Sc2PCl2I, ultrathin sheet, biaxial in-plane strain ε = +1.5%
functional: PBEsol
ionization potential (IP): 4.79 eV

Hf2Ti2S4TeSe3, ultrathin sheet, uniaxially strained by +1.5% along a shortest lattice vector
functional: revPBE
remark: doubtful
ionization potential (IP): 5.38 eV

Bi2Se3, ultrathin sheet, biaxial in-plane strain ε = +2%
functional: PBE
ionization potential (IP): 6.05 eV

BiSbTe3, ultrathin sheet, biaxial in-plane strain ε = +3.2%
functional: LDA
ionization potential (IP): 5.49 eV

Hf2ZrS3Se3, sheet
functional: HSE06
ionization potential (IP): 6.35 eV

GeSb2SeTe3, ultrathin sheet, +3.6% in-plane uniaxial strain perpendicular to the shortest lattice vector, other dimensions fixed
functional: PBE0@PBE
remark: doubtful
ionization potential (IP): 6.30 eV

MoS2, sheet, +0.5% biaxial strain in its plane
functional: HSE06
ionization potential (IP): 6.39 eV

ordered Mg0.5Cd0.5Cl2, ultrathin sheet
functional: PBE+D3(BJ)
ionization potential (IP): 7.94 eV

Bi2S3, ultrathin sheet
functional: PBE+D3(BJ)
ionization potential (IP): 6.41 eV

ordered InSe0.75S0.25, ultrathin sheet, biaxial in-plane strain ε = +1.6%
functional: PW91
remark: doubtful
ionization potential (IP): 5.96 eV

Sb2S3, ultrathin sheet
functional: PBEsol
ionization potential (IP): 5.79 eV

PbO, ultrathin sheet
functional: HSE06
ionization potential (IP): 5.14 eV

ordered W0.5Mo0.5O2, ultrathin sheet
functional: PBEsol
ionization potential (IP): 6.54 eV

Al4Te2SeS, ultrathin sheet
functional: LDA
ionization potential (IP): 5.80 eV

TlGaS2, ultrathin sheet, biaxial in-plane strain ε = -1%
functional: LDA
remark: doubtful
ionization potential (IP): 6.57 eV

Ga2S3, ultrathin sheet
functional: LDA
ionization potential (IP): 6.51 eV